First-principles data

Within DFT-r2SCAN, GaFeSi (F-43m) (keeping the FeGaGe lattice) (remark: doubtful: the cells may be in different spin or electronic states, so their differences needn't come from the stated change) is found to have a density of states within about 0.2 eV of the Fermi level of 0.400 states/eV per atom and a mean Fermi velocity of 7.297 10⁵ m/s.
Cu4AuHf (F-43m) (pressure: 8 GPa) was studied in optB86b-vdW, where its density of states within about 0.2 eV of the Fermi level equals 0.511 states/eV per atom.
InCu2 (Fd-3m) was studied in DFT (LDA) (remark: doubtful: the average over energy may be far from the value at the Fermi level itself, and can even change the other way), where its density of states within about 0.2 eV of the Fermi level equals 0.225 states/eV per atom.
NbNiGe (I4/mmm) was studied in DFT (LDA), where its density of states within about 0.2 eV of the Fermi level equals 0.708 states/eV per atom.
Sr3PdAs4 (Immm) (+2.4% biaxial strain in the (001) plane) was studied in DFT-r2SCAN, where its density of states within about 0.2 eV of the Fermi level equals 0.219 states/eV per atom, its energy relative to the unstrained cell equals 8.990 meV/atom and its mean in-plane stress, positive in tension equals 2.152 GPa.
ZnAlV6 (Pm-3) was studied in DFT-PBEsol, where its density of states within about 0.2 eV of the Fermi level equals 1.834 states/eV per atom.
Mo3Nb2Ti (Cmmm) was studied in DFT-r2SCAN, where its density of states within about 0.2 eV of the Fermi level equals 0.872 states/eV per atom, its Drude plasma energy (mean over directions) equals 6.702 eV and its resistivity times mean free path, ρλ (mean over directions) equals 7.214 10⁻¹⁶ Ω m².
Rh2PtCu3 (Amm2) (+6.75% shear strain between [100] and [010]) was studied in DFT-HSE06, where its density of states within about 0.2 eV of the Fermi level equals 0.691 states/eV per atom, its energy relative to the unstrained cell equals 17.39 meV/atom and its shear stress equals 6.298 GPa.
W2IrPt (Pmm2) was studied in DFT-HSE06, where its density of states within about 0.2 eV of the Fermi level equals 0.366 states/eV per atom and its mean Fermi velocity equals 6.522 10⁵ m/s.
ZnRh3Sr2 (R-3m) (keeping the La2Rh3Zn lattice) was studied in DFT-HSE06, where its density of states within about 0.2 eV of the Fermi level equals 0.294 states/eV per atom.
Ti2Te (P6_3/mmc) (keeping the Pt2Te lattice) was studied in HISS, where its density of states within about 0.2 eV of the Fermi level equals 0.702 states/eV per atom, its spin polarisation near the Fermi level equals -39.83 % and its largest spin moment on one atom equals 1.026 μB.
Within DFT-r2SCAN, Sn3PdY2 (Cm) (keeping the Ca2PdSn3 lattice) (remark: doubtful: a control may not isolate what it is meant to, or may not be quite as described) is found to have a density of states within about 0.2 eV of the Fermi level of 0.450 states/eV per atom.
Within DFT (LDA), LaY2ZrO (P4/mmm) is found to have a density of states within about 0.2 eV of the Fermi level of 0.928 states/eV per atom.
Within DFT (LDA), Sn2Hf2O (P-3m1) is found to have a density of states within about 0.2 eV of the Fermi level of 0.476 states/eV per atom.
CaLa2Se3 (P-3m1) was studied in DFT-HSE06, where its density of states within about 0.2 eV of the Fermi level equals 0.271 states/eV per atom, its shear modulus (Hill average) equals 34.47 GPa, its Young's modulus (Hill average) equals 87.44 GPa, its elastic constant C11 equals 105.2 GPa, its elastic constant C12 equals 37.50 GPa and its elastic constant C13 equals 46.64 GPa.
CaAu2Si (R-3m) was studied in DFT-PBEsol, where its density of states within about 0.2 eV of the Fermi level equals 0.396 states/eV per atom, its mean Fermi velocity equals 8.035 10⁵ m/s, its shear modulus (Hill average) equals 29.10 GPa, its Young's modulus (Hill average) equals 77.13 GPa, its elastic constant C11 equals 145.0 GPa and its elastic constant C12 equals 60.23 GPa.